Simulation summary

crystal  symmetry  method  result
barium calcium sulfide Ba₂CaS₃  Immm  r2SCAN+rVV10  electron effective mass along [100] 0.37 mₑ; effective mass of electrons along the crystallographic c axis 0.41 mₑ; b-axis electron effective mass 0.67 mₑ
mercury arsenide HgAs₂  C2/m  r2SCAN+rVV10  dNN(As–As) 2.44 angstrom; minimum Hg–As interatomic distance 2.59 angstrom
scandium zirconium tin carbide Sc₂ZrSnC  P4/mmm  r²SCAN  occupation n_5p per Sn atom 3.3; mean energy of the filled tin 5p states measured from the Fermi level -3.02 eV; occupation n_2p per C atom 3.4; mean energy of the filled carbon 2p states measured from the Fermi level -3.27 eV
rubidium uranium hafnium oxide Rb₂U₃HfO₁₂  R3̄m  r2SCAN shifted to the HSE06 gap  refractive index in the long-wavelength limit 1.94; electronic contribution to the dielectric constant 3.77; refractive index n (λ = 589 nm) 2.00; long-wavelength birefringence 0.001; Δn(589 nm) 0.012; Abbe number Vd 23
BaZrZnAs3  P21/m  r2SCAN+rVV10  orbital-resolved DOS at EF for Ba 5d (eV⁻¹ per Ba atom) 0.13; orbital-resolved DOS at EF for Zr 4d (eV⁻¹ per Zr atom) 0.23; orbital-resolved DOS at EF for Zn 3d (eV⁻¹ per Zn atom) 0.024; orbital-resolved DOS at EF for As 4s (eV⁻¹ per As atom) 0.009; orbital-resolved DOS at EF for As 4p (eV⁻¹ per As atom) 0.62
iron cobalt germanide Fe₆CoGe  P4/mmm  r²SCAN  real part ε1 of the complex permittivity for 633 nm light -2.7; imaginary part of the dielectric constant at a wavelength of 633 nm 20
lithium thallium scandium chloride LiTlScCl₅  C2/c  r2SCAN+rVV10  Vzz at the Li nucleus 0.041 ×10²¹ V/m²; quadrupole asymmetry parameter for lithium 0.70; magnitude of e²qQ/h at the Li site 0.040 MHz; highest NQR transition frequency for Li 0.022 MHz; Vzz at the Tl nucleus 12.2 ×10²¹ V/m²; quadrupole asymmetry parameter for thallium 0.49
Ca2MgZn9  R-3m  r²SCAN  interband imaginary permittivity ε″ at 3 eV 8.7; interband imaginary permittivity ε″ at 5 eV 3.2